PET-OMAD-S (machine-learned potential) predicts that orthorhombic CuAlAsBr (I212121) has an E_f of -0.26 eV per atom.
DFT-LDA gives orthorhombic GeSiO4 (Cmmm) (+2.4% [001] uniaxial strain) a calculated direct band gap of 2.602 eV.
PW91 gives wurtzite CdSe (P63mc) a directional harmonic mean hole mass ⟨1/mh*⟩⁻¹ of 0.166 m_0. Experiment gives CdSe (P63mc) a hole mass of 0.6 m_e (density-of-states).
MACE-MPA-0 (machine-learned potential) predicts that tetragonal AuAlOSe (P4/nmm) has an average volume per atom of 16.9 Å³ per atom.
DFT (PBE) predicts that CrAl2B2 (Imm2) has a calculated band-gap energy of 0.00 eV.
DFT (PBEsol) predicts that alpha-NaS (P-62m) has an E_f of -0.85 eV per atom. Measurements on NaS (P-62m) find a formation enthalpy of -397.06 kJ/mol for Na2S2 (β, single crystal, 298.15 K).
DFT (PBE) predicts that TaVO5 (P21/m) has a directional harmonic mean hole mass ⟨1/mh*⟩⁻¹ of 2.521 m_0.
DFT (PBE) predicts that monoclinic Ta2VMoP4 (Pm) has an average nearest-neighbor distance at the 6-coordinate V site of 2.499 Å.
PET-OMat-S (machine-learned potential) gives rhombohedral GaFeO3 (R-3) an average volume per atom of 10.3 Å³ per atom.
DFT (PBEsol) gives IrCo6 (Cmcm) a density of 11.04 g cm⁻³, an average nearest-neighbor distance of 2.328 Å, a cell parameter a of 7.141 Å, a lattice parameter b of 5.746 Å, a c lattice constant of 8.004 Å and an average nearest-neighbor distance at the 10-coordinate Ir site of 2.442 Å.
DFT (PBEsol) gives monoclinic ZrTiO4 (P21/m) (under 9 GPa) an average volume per atom of 10.2 Å³ per atom.
DFT (PBEsol) predicts that Au2AgSn (P-6m2) has an electronic density of states near the Fermi level (within about 0.2 eV) of 0.489 states/eV per atom and a Fermi-surface average of vF of 7.972 10⁵ m/s.
WC gives rhombohedral Zn2ScAl3O8 (R-3m) (+1.6% biaxial strain in (0001), no Poisson relaxation) a strain energy per atom of 6.867 meV atom⁻¹ and a mean biaxial stress (tension positive) of 6.629 GPa.
DFT (PBEsol) gives tetragonal MgLa2Ge2 (P4/mbm) (-3% [110] uniaxial strain) a mean transverse normal strain of 0.617 %.
PET-OMAD-S (machine-learned potential) predicts that ZnZrH6 (R-3m) (remark: without LO-TO splitting) has a maximum zone-center phonon frequency (no LO-TO splitting) of 1238 cm^-1.
DFT-LDA gives tetragonal BaAl2ZrO6 (I-42m) a directional harmonic mean hole mass ⟨1/mh*⟩⁻¹ of 0.970 m_0.